yttrium–iodine neutral-atom pair in isolation, in the lowest electronic state located by scalar-relativistic r2SCAN -> highest occupied molecular orbital energy at a separation of 2.4 Å -3.87 eV